Simulation summary

Task: estimate the r2SCAN meta-GGA result for Se substituting for Te (site 5 of 7) in MgCd5ZnTe7 (R3m) (1 in 21).
Answer: calculated widest gap near the Fermi level 1.237 eV and calculated gap between filled and empty levels 1.237 eV

Task: estimate the r2SCAN meta-GGA result for BaSbAsP (C2).
Answer: volume 29.2 Å³ per atom

Q: What does WC give for Ag substituting for Pt in PtS (P42/mmc) (1 in 16) (remark: doubtful)?
A: The net spin moment of the cell is 0.030 μB and the largest spin moment on one atom is 0.006 μB.

Task: estimate the DFT (PBEsol) result for silver at the calcium position in Ca2O5W (No. 5) (1 in 8) (remark: doubtful: the cell isn't fully relaxed).
Answer: substitution energy 7.28 eV

Task: estimate the SevenNet-0 (machine-learned potential) result for K2AgNiBr6 (R-3).
Answer: volume 29.2 Å³ per atom

Task: estimate the HSE06 hybrid DFT result for Ta8RuAlC6 (P-6m2).
Answer: formation energy -0.69 eV per atom

Task: estimate the r²SCAN+rVV10 result for Cu substituting for Mg in MgAlNO (Pca21) (1 in 8).
Answer: net spin moment of the cell 1 μB and largest spin moment on one atom 0.569 μB

Task: estimate the PBEsol+SOC result for a neutral Sc vacancy (site 3 of 3) in Sc2S3 (R-3) (30-atom cell) (remark: doubtful: the moment doesn't fit the electron count, so bands are partly filled on this k-mesh).
Answer: calculated widest gap near the Fermi level 1.061 eV and calculated gap between filled and empty levels 0.000 eV
Experimentally, undoped Sc2S3 (Fddd) has a band gap of 2.8 eV.

Task: estimate the r²SCAN+rVV10 result for a (11-20) slab of CNTa2 (No. 187) (8.9 Å film).
Answer: density of states within about 0.2 eV of the Fermi level 0.455 states/eV per atom

Task: estimate the GAM result for O15Sb3Sr5Ta (No. 156) (remark: doubtful: it includes the strain energy of another functional's geometry).
Answer: formation energy -2.04 eV per atom

Q: What does PET-OMat-S (machine-learned potential) give for I4Na2Sn (No. 65)?
A: The formation energy is -1.08 eV per atom.

Q: What does DFT (PBEsol) give for a (110) slab of strontium diphosphate (Sr2P2O7) (No. 12) (17.0 Å film)?
A: The ionization potential is 5.52 eV.